{"compound": "Ba2Hg", "space_group": "I4/mmm", "method": "isotropic Eliashberg theory in PBEsol", "superconducting transition temperature from isotropic Eliashberg theory [K]": 0.3}
{"compound": "HgCu2Zr", "space_group": "No. 225", "method": "isotropic Eliashberg theory in PBEsol", "superconducting transition temperature from isotropic Eliashberg theory [K]": 0.0}
{"compound": "ordered RaSr0.5Ca0.5", "space_group": "No. 216", "method": "isotropic Eliashberg theory in PBEsol", "superconducting transition temperature from isotropic Eliashberg theory [K]": 0.0}
{"compound": "IrCaSb", "space_group": "No. 216", "method": "isotropic Eliashberg theory in r²SCAN", "superconducting transition temperature from isotropic Eliashberg theory [K]": 5.3}
{"compound": "Ti4Mo3Zn", "space_group": "P4mm", "method": "isotropic Eliashberg theory in PBEsol", "superconducting transition temperature from isotropic Eliashberg theory [K]": 7.3}
{"compound": "MoGaGe", "space_group": "Fdd2", "method": "isotropic Eliashberg theory in PBEsol", "superconducting transition temperature from isotropic Eliashberg theory [K]": 0.1}
{"compound": "InAuLi2", "space_group": "No. 216", "method": "isotropic Eliashberg theory in PBEsol", "superconducting transition temperature from isotropic Eliashberg theory [K]": 0.3}
{"compound": "Ir3Rh2Sr2B4", "space_group": "No. 69", "method": "isotropic Eliashberg theory in r²SCAN", "superconducting transition temperature from isotropic Eliashberg theory [K]": 0.0}
{"compound": "BiGa5Ba5", "space_group": "No. 187", "method": "isotropic Eliashberg theory in PBEsol", "superconducting transition temperature from isotropic Eliashberg theory [K]": 0.0}
{"compound": "AgNa2", "space_group": "No. 140", "method": "isotropic Eliashberg theory in PBEsol", "superconducting transition temperature from isotropic Eliashberg theory [K]": 0.0}
{"compound": "CsCl-type ReTi", "method": "isotropic Eliashberg theory in PBEsol", "superconducting transition temperature from isotropic Eliashberg theory [K]": 0.0}
{"compound": "PdNa2H4", "space_group": "No. 139", "method": "isotropic Eliashberg theory in PBEsol", "superconducting transition temperature from isotropic Eliashberg theory [K]": 0.1}